Within PBEsol, the (10-10) surface of HgZnSe2 [P63mc] (7.2 Å film) is found to have a calculated lowest direct band-gap energy E_dir of 0.701 eV. Within PET-OMAD-S (machine-learned potential), Pd1 Pt3 Si1 Sn3 Ti4 [#160] is found to have a bulk modulus B_0 of 143 GPa. Within LDA, Ga_Si (site 1 of 2) in Co1 Ge1 Pt1 Si1 [#6] (Ga doping level: 25%) is found to have a DOS near E_F (about ±0.4 eV) of 0.389 states/eV per atom. Neutral V_Si in C2 Si1 Zr1 [#160] (calculated in a cell of 28 atoms) was studied in LDA, where its calculated widest DOS gap near the Fermi level E_F equals 0.795 eV and its calculated occupied-unoccupied gap equals 0.000 eV. Within vdW-DF-cx, an ordered Ta0.5Nb0.5C(10-10) slab [#166] (5.5 Å thick layer) is found to have an E_vac − E_F of 4.04 eV. In substituting for Cd in CdPtF6 [R-3] (1 in 4) was studied in PBE, where its ΔE_sub equals -0.37 eV. A sheet of W2MoTeS3Se2 was studied in PBEsol, where its harmonic average of the effective mass of holes over crystal directions equals 0.545 m_0 and its mixing enthalpy ΔH_mix with respect to W2MoS4Se2 and W2MoTe4Se2 in the same 2D structure equals 3.469 meV/atom. An atomically thin sheet of Bi1 Sb1 Se1 Te2 was studied in PBEsol, where its ionisation energy equals 5.14 eV. Within PBEsol, neutral V_C (next to 6 Hf) in C3 Hf2 Ta1 [#164] (calculated in a cell of 24 atoms) is found to have a mean outward relaxation of the nearest neighbours around the defect of 0.070 Å and a greatest distance moved by any host atom of 0.072 Å. ordered AlP0.5As0.5 [#160] was studied in PBE, where its calculated lowest direct band-gap energy E_dir equals 2.105 eV. Within PBEsol, Ca2 O6 Sc1 V1 [#87] is found to have a static dielectric constant ε_0 of 260.7. Within rigid-ion Morse (force field), a scheelite zirconium orthogermanate(001) slab (10.7 Å thick layer) is found to have a surface energy γ of 1.44 J/m^2.